Crystal; Case; Method; Remark; Result
substitutional N at the O site in an amorphous HfO2 stack between W(110) electrodes with 6.2 extra O/nm²; 1.3 Å from the electrode's outer plane at interface 1, at a site bonded to 1 Hf + 2 W, 8.8×10¹³ per cm²; LAK; "one site in one model; only its sign was checked against measurements"; Δφbn (positive if EWF rises) 0.01 eV
aniline adsorbed on bare NiAl(110); coverage 1.08 per nm², intact; vdW-DF2; the same calculation in r2SCAN+rVV10 missed its lab check; E_ads (negative for stable adsorption) -0.72 eV
the reaction SiH2CH3* → SiHCH3* + H* on C54-TiSi2(111); -; non-spin-polarized r2SCAN+rVV10//rev-vdW-DF2; "the same calculation in rev-vdW-DF2 missed its lab check; these minima needn't be the lowest"; "ETS − E_min, with min the local minimum just before the transition state 0.313 eV; reverse reaction barrier, Eb,rev, from the minimum reached by downhill relaxation from the TS to the product side -0.004 eV"
the reaction Ni(PF3)4(g) + 2 SiH3N(CH3)2(g) → NiSi2(s) + 4 PF3(g) + 2 CH3NCH2(g) + 4 H2(g); -; CCSD(T) with measured sublimation enthalpies and rev-vdW-DF2's formation energy of the solid; -; ΔH_rxn(298 K) 2.98 eV